With dielectric-dependent range-separated hybrid r2SCAN, we obtain for N_S defect in a free-standing 1T-PtS$_2$ monolayer a stable charge state at midgap Fermi level of 0.00 e, a maximum stable defect charge q$_{max}$ of 1 e and a minimum stable defect charge q$_{min}$ of -1 e.
With DD-PBE0 on HSE06 geometries, we obtain for a nearest-neighbor $\mathrm{O_{i}}$–$\mathrm{H_{i}}$ pair in c-In$_2$O$_3$ (charge state 0, total spin 1/2, approximate point group C1) (remark: this charge is never the stable one) a sum of H atomic spin populations of 0.00 electrons, a sum of In atomic spin populations of -0.02 electrons and a sum of O atomic spin populations of 1.02 electrons.
Calculations on single Rh atom on Se-deficient freestanding monolayer 1T-PtSe$_2$, with a closest pair of Se atoms removed from the top and bottom surfaces with HSE06+rVV10 on r2SCAN+rVV10 geometries (remark: the same calculation in r2SCAN+rVV10 missed its lab check; a lower state that displaces an atom of the sheet isn't counted) yield an adsorption energy at the most stable site, relative to the isolated atom (positive = bound) of 4.73 eV and an energy of the lowest-energy site referenced to the adatom on the pristine sheet of -2.25 eV.
With r2SCAN on HSE06 geometries, we obtain for interstitial C next to interstitial N in 4H-SiC (P63mc) (4H polytype, charge 0, spin 1/2, about C1 symmetry, nucleus: C with 1 N at 1.43 Å, 1 C at 1.50 Å and 2 Si at 1.84 to 1.85 Å, 1.5 Å from the atom with the most spin) (remark: this charge is never the stable one) a N↑ − N↓ in the atom's Voronoi cell of 0.040 electrons.
With DFT (r2SCAN), we obtain for polar orthorhombic Hf$_{0.5}$Zr$_{0.5}$O$_2$ (space group Pca2₁) (film orientation (001), biaxial strain -2%, alloy model: one Hf$_{16}$Zr$_{16}$O$_{64}$ SQS, domain state: single, tensor axes: 1 = long axis, 3 = P direction from the fluorite reference) (remark: not checked against measurements) a C44 of 96 GPa, a C55 of 103 GPa and a C66 of 150 GPa.
Calculations on CH$_2$OH* dissociation to CHOH* + H* over ε-TaN(10-11) with N termination with r2SCAN+rVV10//rev-vdW-DF2 (remark: the same calculation in rev-vdW-DF2 missed its lab check) yield a forward activation barrier from the adsorbed reactant of 0.89 eV.
With scalar-relativistic r2SCAN, we obtain for the sodium–calcium neutral-atom pair in isolation (lowest-energy electronic state found) a HOMO energy at 0.4 Å of -3.99 eV, a HOMO energy at 0.45 Å of -3.46 eV, a HOMO energy at 0.5 Å of -4.73 eV, a HOMO energy at 0.6 Å of -3.26 eV, a HOMO energy at 0.7 Å of -2.42 eV and a HOMO energy at 0.8 Å of -3.83 eV.
With DD-RSH-CAM, we obtain for $\mathrm{Mo_{i}}$ in cuprite Cu$_2$O (remark: the guest may have taken a host atom's site; this charge state isn't settled) a nearest-neighbor Mo-O distance (charge state +2) of 1.97 angstrom and a nearest-neighbor Mo-O distance (charge state +1) of 1.94 angstrom.
With optB88-vdW//rev-vdW-DF2, we obtain for the reaction Ru(tmm)(CO)3* + O* → Ru(CO)3* + CH2C(CH2)CH2O* on Ru(0001) precovered with 5.0 O per nm² (1.59 nm² cell, tmm: trimethylenemethane) (remark: the same calculation in rev-vdW-DF2 missed its lab check on clean surfaces' barriers; the barrier may be too low, as DFT didn't follow the whole path; DFT didn't follow the whole path; the saddle is mainly another motion than the bond's breaking) a reaction barrier referenced to the separately adsorbed reactants of 1.43 eV.
With transition-state theory on rev-vdW-DF2//r2SCAN+rVV10, we obtain for the reaction NH2* + Hthd → thd* + NH3 (Hthd = 2,2,6,6-tetramethyl-3,5-heptanedione (enol)) on non-crystalline Si$_3$N$_4$ with 4.3 surface NH$_2$ and 4.3 surface NH per square nanometer (at a gas pressure of 10 Pa, in a 2.33 nm² simulation cell) (remark: this method missed its lab check on sticking probabilities; a higher saddle may lie on the way; an upper limit; its edge-sharing tetrahedra may be unusually reactive; one patch of a glass that a learned potential made; the slab has a lower form) a log10 of the site-normalised net rate (s⁻¹) at 150 °C, parallel reactions not considered of -6.5, a log10 of the site-normalised net rate (s⁻¹) at 250 °C, parallel reactions not considered of -5.7, a log10 of the site-normalised net rate (s⁻¹) at 350 °C, parallel reactions not considered of -5.1 and a log10 of the site-normalised net rate (s⁻¹) at 450 °C, parallel reactions not considered of -4.7.
Calculations on the reaction O-H* + Mo(PhEt)2 → O-Mo(PhEt)(PhEt·H)* (Mo(PhEt)2 = bis(ethylbenzene)molybdenum) at a full inhibitor layer of aniline (bound by aniline + OH* → C6H6N* + H2O; 4.5 per nm²), less one molecule per cell, on amorphous Al$_2$O$_3$ with 7.2 OH/nm² (at a gas pressure of 10 Pa, in a 1.11 nm² simulation cell) with transition-state theory on optB88-vdW//r2SCAN+rVV10 (remark: not checked against measurements; from a constrained structure, not a true saddle; one patch of a glass that a learned potential made; the final products' energy is unknown; the slab has a lower form; with estimated vibrations) yield a log10 of the site-normalised net rate (s⁻¹) at 150 °C, parallel reactions not considered of -71.9, a log10 of the site-normalised net rate (s⁻¹) at 250 °C, parallel reactions not considered of -58.6 and a log10 of the site-normalised net rate (s⁻¹) at 350 °C, parallel reactions not considered of -49.6.
Calculations on a Si_3≡C• defect near the interface of SiO$_2$ on the polar faces of 4H-SiC (0.8 Å into the 4H-SiC from interface 2, the C face, (000-1), of 4H-SiC against SiO2, total charge +1, reaction: C-H → bare C + H in a nearby bond) with DFT (r2SCAN) (remark: one path at one site in one model; the bonds that change differ from those named; the same calculation in HSE06 missed its lab check) yield an energy of the transition state relative to the neutral passivated site alone and a hole at the valence edge of 4H-SiC of 3.41 eV and an energy of the final state relative to the neutral passivated site alone and a hole at the valence edge of 4H-SiC of 2.47 eV.
Calculations on the reaction In* + 3 F* + SiCl4(g) → In vacancy + InF2Cl(g) + SiFCl3(g) at a top In atom (originally bonded to 6 F) on InF3(01-12) (1.17 nm² cell) with ωB97M-V//r2SCAN+rVV10 (remark: r2SCAN+rVV10 missed its lab check on which materials etch) yield an overall reaction energy per atom removed of 3.70 eV.
Calculations on polar o-ZrO$_2$ co-doped on the cation sublattice with Y (6.25%) and Ta (6.25%) (film orientation (001), biaxial strain +2%, alloy model: one Zr$_{28}$Y$_2$Ta$_2$O$_{64}$ SQS, domain state: single, tensor axes: 1 = long axis, 3 = P direction from the fluorite reference) with DFT (PBEsol) (remark: not checked against measurements) yield a d33,f (clamped film, out-of-plane) of -6.96 pm/V.
Calculations on an O atom (bonded to 3 In and 1 Ga at 1.91 to 2.27 Å) in amorphous InGaZnO$_4$ generated with a cooling rate of 270 K/ps (quenched sample no. 6, free of defects) with r2SCAN with semicore states (remark: such values missed their lab check; a learned potential made the glass; the sign means little, as η is near 1) yield a ¹⁷O quadrupolar coupling constant C_Q of -2.71 MHz.
Calculations on a Zn atom (bonded to 4 O; 3.95 Å from the defect) at an O vacancy holding two H (charge 0; as two H on metals; the missing O was bonded to 2 Ga and 1 Zn; nearest metals Ga at 1.8 Å, Zn at 2.0 Å, Zn at 2.5 Å, Zn at 2.6 Å and Zn at 3.5 Å) in amorphous oxide of Ga and Zn in the atomic ratio 1:2 with HSE06 on r2SCAN geometries (remark: such values missed their lab check; a learned potential made the glass; includes a lasting rearrangement of the glass) yield a C_Q(⁶⁷Zn) of 19.7 MHz.
With r2SCAN+rVV10, we obtain for cation-deficient wurtzite AlN with 2.08% of cation sites vacant to compensate Hf on 6.25% of cation sites ((0001) film, 0% biaxial strain, one Al$_{44}$Hf$_3$N$_{48}$ SQS) a mean basal-plane Born effective charge of Al (⊥ c) of 2.56 e, an average Born effective charge of Al along the c axis of 2.71 e, a mean basal-plane Born effective charge of Hf (⊥ c) of 3.49 e, an average Born effective charge of Hf along the c axis of 4.00 e, a mean basal-plane Born effective charge of N (⊥ c) of -2.56 e and an average Born effective charge of N along the c axis of -2.73 e.
Calculations on γ-Nb$_4$N$_3$ (at the r2SCAN equilibrium geometry) with HSE06 + Boltzmann transport with a constant relaxation time (remark: the same calculation in r2SCAN missed its lab check on Hall coefficients for a constant mean free path; a component's sign depends on the scattering that is assumed) yield an ordinary R$_H$ at 295 K (H ∥ a, low-field limit, negative if electron-like) of 0.279 ×10⁻¹⁰ m³/C, an initial slope dρ_H/dB of the ordinary Hall resistivity at 295 K for B ∥ c (negative if electron-like) of -0.788 ×10⁻¹⁰ m³/C and a direction-averaged ordinary low-field Hall coefficient R$_H$ at 295 K (negative for electrons) of -0.077 ×10⁻¹⁰ m³/C.
Calculations on SiH3(NMe2) adsorbed on fluorinated monoclinic ZrO2(-111), with 18.0 F per nm² (molecularly adsorbed at 0.75 per nm²) with RPBE-D3//r2SCAN+rVV10 (remark: not checked against measurements; the surface is metastable, as it has a lower form; a bond of the surface opens) yield a ΔE$_{ads}$ (negative means binding) of -0.53 eV.
With r2SCAN+rVV10//rev-vdW-DF2, we obtain for the cyclo[CH(O)CHCHCHCH] surface species on iridium (111) (remark: the same calculation in rev-vdW-DF2 missed its lab check) a formation energy referenced to gas-phase H$_2$O, CH$_4$ and H$_2$ of 4.98 eV.
Calculations on a nearest-neighbor $\mathrm{N_{i}}$–$\mathrm{Sn_{Si}}$ pair in diamond cubic Si (charge 0, spin 1/2, about Cs symmetry, nucleus: Si with 1 N at 1.76 Å and 3 Si at 2.33 to 2.44 Å, 3.05 Å from the atom with the most spin) with hybrid DFT (HSE06) (remark: sensitive to the k-mesh; the isotropic part lacks core polarization) yield an isotropic ²⁹Si hyperfine parameter A$_{iso}$ of -43.1 MHz and a b(²⁹Si) (A∥ = a + 2b) of -0.67 MHz.
Calculations on HfCp2Me2 adsorbed on amorphous SiO2 with 2.1 OSiMe3 and 2.1 OH per nm² (coverage 0.69 per nm², intact) with r2SCAN+rVV10 (remark: one small patch, and a learned potential made the glass; the surface is metastable, as it has a lower form) yield a deformation energy of the substrate of 0.14 eV, an adsorbate preparation energy of 0.01 eV, an interaction energy of the deformed adsorbate and surface of -0.98 eV and a nonlocal dispersion contribution to the adsorption energy of -0.60 eV.
Calculations on $\mathrm{Vac_{O}}$ in baddeleyite-type HfO$_2$ (4-coordinate O site, mean O–Hf bond length 2.20 Å, spin-only moments 1 μB (charge -1) and 2 μB (charge -2)) with hybrid DFT (HSE06) (remark: the spin is unsure; from an extrapolated curve; such values missed their lab check) yield a Franck–Condon relaxation energy in charge state -2 after a vertical transition from charge state -1 of 0.64 eV and a dimensionless Huang–Rhys coupling constant S for the defect relaxing in charge state -2 from its charge -1 geometry of 17.
Calculations on N/Ti-terminated TiN(100) with adsorbed Ti(HF)(NH)F with rev-vdW-DF2 (remark: some starts fell apart, so it may be short-lived) yield a closest Ti(ads)–N(surf) contact of 1.91 angstrom, a d$_{min}$(Ti_ads-Ti_surf) of 2.83 angstrom, a closest F(ads)–Ti(surf) contact of 2.18 angstrom, a closest N(ads)–Ti(surf) contact of 2.05 angstrom, a largest Ti-F bond length inside the adsorbate of 2.26 angstrom and a d(F–H) in the adsorbate of 0.98 angstrom.